First-principles data

r2SCAN-D4//ωB97X-D3(BJ) predicts that the gas-phase ion-pair formation e⁻ + SiH3(tBu) → SiH3⁻ + tBu⁺ + e⁻ (remark: not checked against measurements) has a thermochemical threshold energy at 0 K of 8.45 eV.
r2SCAN-D4//ωB97X-D3(BJ) predicts that the gas-phase ion-pair formation e⁻ + HfEtCl2 → HfCl2⁻ + C2H5⁺ + e⁻ (remark: not checked against measurements) has a thermochemical threshold energy at 0 K of 9.99 eV.
ωB97M-V//ωB97X-D3(BJ) predicts that the gas-phase dissociative ionization e⁻ + ScCl2(OMe) → ScCl2⁺ + OCH3 + 2 e⁻ (remark: not checked against measurements) has a thermochemical threshold energy at 0 K of 12.14 eV.
PBE0-D3(BJ)//ωB97X-D3(BJ) gives the gas-phase dissociative ionization e⁻ + GaMe2Ph → GaMe2 + Ph⁺ + 2 e⁻ (remark: not checked against measurements) a thermochemical threshold energy at 0 K of 11.85 eV.
CCSD(T)//ωB97X-D3(BJ) predicts that the gas-phase dissociative electron attachment e⁻ + VO(OMe)2 → VO(OMe) + OCH3⁻ (remark: not checked against measurements; some of this molecule's thresholds have a large triples correction) has a thermochemical threshold energy at 0 K of 3.12 eV.
r2SCAN-D4//ωB97X-D3(BJ) predicts that the gas-phase dissociative electron attachment e⁻ + Et2O → CH3CH2OCH2CH2 + H⁻ (parent molecule: diethyl ether) (remark: not checked against measurements) has a thermochemical threshold energy at 0 K of 3.42 eV.
CCSD(T)//ωB97X-D3(BJ) predicts that the gas-phase ion-pair formation e⁻ + nPrSH → CH3CH2CHSH⁺ + H⁻ + e⁻ (parent molecule: 1-propanethiol) (remark: not checked against measurements) has a thermochemical threshold energy at 0 K of 10.03 eV.
PBE0-D3(BJ)//ωB97X-D3(BJ) gives the dissociative (e,2e) ionization of gas-phase CoCl<sub>2</sub>(OH<sub>2</sub>) to H<sub>2</sub>O⁺ and neutral CoCl<sub>2</sub> (remark: not checked against measurements) a thermochemical threshold energy at 0 K of 13.10 eV.
r2SCAN-D4//ωB97X-D3(BJ) predicts that the gas-phase dissociative ionization e⁻ + Mo(O)EtCl → MoOCl⁺ + C2H5 + 2 e⁻ (remark: not checked against measurements; a ground state's spin is unsure) has a thermochemical threshold energy at 0 K of 10.77 eV.
PBE0-D3(BJ)//ωB97X-D3(BJ) gives the gas-phase ion-pair formation e⁻ + VO(OH) → VO⁺ + OH⁻ + e⁻ (remark: not checked against measurements) a thermochemical threshold energy at 0 K of 10.14 eV.
r2SCAN-D4//ωB97X-D3(BJ) gives the gas-phase dissociative ionization e⁻ + C4F10 → n-C3F7⁺ + CF3 + 2 e⁻ (parent molecule: decafluorobutane) a thermochemical threshold energy at 0 K of 12.70 eV.
CCSD(T)//ωB97X-D3(BJ) predicts that dissociative electron attachment to gas-phase CuClBr yielding Cl⁻ and CuBr (remark: not checked against measurements) has a thermochemical threshold energy at 0 K of -1.06 eV.